| Formula | Symmetry | Case | Functional | Ionization energy [eV] |
|---|---|---|---|---|
| Sc<sub>2</sub>YN<sub>3</sub>(001) slab | Cmcm, no. 63 | 9.3 Å thick film | DFT (r2SCAN) | 3.42 |
| SnGeO4 | I41/a | (001) surface, 8.2 Å film | HSE06@PBE | 9.24 |